Simulation summary

Q: What does DFT (r2SCAN) give for Ca5Si2N6 (space group C2/c)?
A: The hole polaron mass is 3.2 m_e.

Task: estimate the r²SCAN+SOC result for NiPd5 (space group P4/mmm).
Answer: magnetic anisotropy constant -0.70 MJ/m³ and magnetic anisotropy energy -0.37 meV per magnetic atom

Q: What does r²SCAN+SOC give for Hf2Mn (space group C2/m)?
A: The magnetic anisotropy constant is 2.84 MJ/m³ and the magnetic anisotropy energy is 1.1 meV per magnetic atom.

Q: What does r²SCAN+U give for BiW4O12 (space group Fmmm)?
A: The resistivity times mean free path along worst axis is 60.6 ×10⁻¹⁶ Ω m².

Q: What does r²SCAN+rVV10 give for La3SbAsO (space group P21/m)?
A: The quadrupole coupling size (As) is 15.8 MHz, the highest NQR line (As) is 8.86 MHz, the field gradient Vzz (O) is 0.44 ×10²¹ V/m², the field gradient's asymmetry (O) is 0.15, the quadrupole coupling size (O) is 0.274 MHz and the highest NQR line (O) is 0.082 MHz.

Q: What does hybrid DFT (HSE06) give for Ba3BiHf2O9 (space group P-3m1)?
A: The calculated least direct gap is 1.30 eV and the calculated band gap with spin-orbit coupling is 1.27 eV.

Q: What does DFT (r2SCAN) give for YAu2Zn3 (space group P6/mmm)?
A: The field gradient Vzz (Au) is -10.2 ×10²¹ V/m², the field gradient's asymmetry (Au) is 0.00, the quadrupole coupling size (Au) is 134 MHz and the highest NQR line (Au) is 67.2 MHz.

Q: What does r²SCAN+SOC give for MnGaGe (space group I4/mmm)?
A: The magnetic anisotropy constant is -0.57 MJ/m³ and the magnetic anisotropy energy is -0.17 meV per magnetic atom.

Task: estimate the hybrid DFT (HSE06) result for interstitial Al in CuPt-ordered GaAlAs2 (space group R3m).
Answer: transition level above valence band (+3/+1) 0.36 eV and transition level below conduction band (+3/+1) 1.35 eV

Task: estimate the r²SCAN0 result for V2CAs (space group P63/mmc).
Answer: energy of formation -0.64 eV per atom

Q: What does r²SCANh give for Ti3AlC2 (space group P63/mmc)?
A: The energy of formation is -0.91 eV per atom.

Task: estimate the DFT (r2SCAN) result for MnNiAu (space group Cmcm).
Answer: field gradient Vzz (Au) 5.96 ×10²¹ V/m², field gradient's asymmetry (Au) 0.86, quadrupole coupling size (Au) 78.9 MHz and highest NQR line (Au) 44.0 MHz

Task: estimate the hybrid DFT (HSE06) result for the complex formed by a fluorine dopant on an oxygen site and a nitrogen dopant on an oxygen site in alpha-quartz SiO2 (space group P3221) (remark: F_O–N_O(+1) is lower with its parts further apart).
Answer: transition level above valence band (+2/+1) 0.55 eV and transition level below conduction band (+2/+1) 7.26 eV

Task: estimate the r²SCAN+SOC result for TaV2Co5 (space group I4/mmm).
Answer: orbital moments (spins along c, Ta) 0.035 μB and orbital moments (spins along a, Ta) 0.043 μB

Task: estimate the DFT (r2SCAN) result for SrPtIrO6 (space group P312).
Answer: quadrupole coupling size (Ir) 235 MHz and highest NQR line (Ir) 118 MHz

Task: estimate the r²SCAN+rVV10 with HSE06 band edges result for cubic C(100)/Si3Ge(110) [diamond structure (100)].
Answer: valence offset (film less substrate) -0.60 eV and conduction offset (film less substrate) 3.88 eV

Task: estimate the DFT (r2SCAN) result for Ca(N3)2 (space group Fddd) (T/K = 300).
Answer: four phonon percent of heat carrying phonons scattering 10 and tunnelling percent of conductivity 16

Task: estimate the DFT (r2SCAN) result for Hf5Si3 on InGaAs2(001).
Answer: interface energy 0.27 J/m²

Q: What does DFT (r2SCAN) give for a chromium dopant on a zirconium site in a-ZrO2 (averaged across sites, EF - E_VBM = 0 eV, reservoirs: bcc Cr metal and ω-Zr metal) (remark: the same calculation in HSE06 failed its lab check; a learned potential made the glass)?
A: The formation energy (charge +2) is 4.28 eV, the formation energy (charge 0) is 5.27 eV, the formation energy (charge -1) is 6.71 eV and the formation energy (charge -2) is 10.05 eV.

Task: estimate the r²SCAN+SOC result for V6Cr5Ni (space group Immm).
Answer: magnetic anisotropy constant 0.036 MJ/m³ and magnetic anisotropy energy 0.0031 meV per magnetic atom

Task: estimate the r²SCAN+U result for EuAg2SiS4 (space group I222).
Answer: Curie Weiss temperature -3.1 K

Q: What does r²SCAN+rVV10 give for RuIrTe6 (space group P-1)?
A: The field gradient's asymmetry (Ru) is 0.29, the field gradient Vzz (Ir) is 3.98 ×10²¹ V/m² and the field gradient's asymmetry (Ir) is 0.80.

Task: estimate the HSE06+SOC result for free holes in SiAs4Te7 (space group P-3m1).
Answer: Seebeck coefficient at 900 K (doping 1e+20 per cm³) 104 μV/K

Q: What does r²SCAN+rVV10 give for C18H14O (space group P21)?
A: The mean Bader charge (C) is 0.00 e and the mean Bader charge (H) is 0.09 e.